| compound | space group | case | experimental value | functional | remark | result |
|---|---|---|---|---|---|---|
| wurtzite Al0.67Sc0.33N with Si on 2.08% of the cation sites and C on 2.08% of the anion sites | - | stress-free, one quasi-random Al31Sc16SiCN47 cell | - | r2SCAN+rVV10 | - | Al effective coordination number 4.0; mean bond length at Al sites 1.907 Å; Sc effective coordination number 4.0; mean bond length at Sc sites 2.079 Å; Si effective coordination number 4.0; mean bond length at Si sites 1.798 Å |
| gas-phase reaction Ti(CH3)Cl3 → TiCl3 + CH3 | - | - | - | ωB97M(2)//PBE0-D3(BJ) | - | reaction enthalpy at 298 K 224.2 kJ/mol |
| heavily Bi-doped 4H-SiC (P6_3mc) with 6.25% substitution on the C sublattice (3.0×10²¹ cm⁻³) | - | periodic array of neutral dopants, site beside 4 Si (hexagonal), at the undoped r2SCAN lattice, site symmetry 3m, no spin-orbit coupling | - | r²SCAN | not checked against measurements; another form is close in energy, and other methods may prefer it; the conduction band edge is ill-defined | minority-spin energy shift of the lowest split CBM component (doped minus undoped) -2.836 eV; spectral weight w of the lowest-lying sublevel of the minority-spin conduction-band edge 8 %; change in energy with doping of the next-to-lowest level split from the bottom of the conduction band, for minority spin -0.394 eV; spectral weight of the 2nd-lowest sublevel of the split CB edge for minority spin 16 %; shift on doping of the third-lowest level into which the conduction band edge splits (minority spin) -0.250 eV; spectral weight of the third-lowest level into which the conduction band edge splits (minority spin) 15 % |
| TiN | Fm-3m | (221) surface, unreconstructed, vicinal to N-ended (111), second lowest-energy edge termination in PBEsol at midway chemical potentials, whose least coordinated atom is N with 2 neighbours, with 0.33 more N atoms per period than the crystal and its terraces would have | TiN (Fm-3m): work function = 3.74 eV | PBEsol | not checked against measurements | electron work function 7.28 eV |
| aqueous etch step in which H2O, aided by ethylenediamine (en), breaks the Si-O bond of the SiO2 model cluster Si(OSiH3)F2-OSiH3 | - | 3 further explicit waters, etchant at 1 mol/L, associative path | - | ωB97M-V/SMD//B3LYP-D4 | this method missed its lab check | relative Gibbs energy of TS4 (Si-O bond breaking, 25 °C, separated reactants set to zero) 19.8 kJ/mol; G_rel of the product complex (25 °C, reference: infinitely separated reactants) -12.5 kJ/mol |
| Ca/Zr co-substituted wurtzite AlN with cation-site fractions of 8.33% Ca and 8.33% Zr | - | (0001) film at +1% biaxial strain, one quasi-random Al40Ca4Zr4N48 cell | - | r2SCAN+rVV10 | - | average Born effective charge of Al perpendicular to the c axis 2.58 e; mean Z*33 of Al (3 ∥ c) 2.73 e; average Born effective charge of Ca perpendicular to the c axis 2.14 e; mean Z*33 of Ca (3 ∥ c) 2.34 e; average Born effective charge of Zr perpendicular to the c axis 3.82 e; mean Z*33 of Zr (3 ∥ c) 4.26 e |
| SiH2I2(ads) → SiH2I(ads) + I(ads) on C54-TiSi2(131) (Si/Ti termination, a < b < c) | - | - | - | RPBE//rev-vdW-DF2 | an adsorbate has partly split; it probably has a faster way to split | ETS − EIS, with the adsorbed reactant as initial state 0.07 eV |
| SiH4/MoSi2(110) (tetragonal phase, Mo/Si-terminated) | - | - | - | optB88-vdW//rev-vdW-DF2 | the same calculation in rev-vdW-DF2 missed its lab check | E_ads (negative if bound) -1.13 eV |